DFT results

DFT (r2SCAN) predicts that tetragonal NiPtFe (I4mm, tetragonal) has a density of states within about 0.2 eV of the Fermi level of 0.708 states/eV per atom, a mean Fermi velocity of 4.475 10⁵ m/s, a spin polarisation near the Fermi level of -56.33 %, a shear modulus (Hill average) of 75.07 GPa, a Young's modulus (Hill average) of 201.7 GPa and an elastic constant C11 of 320.3 GPa.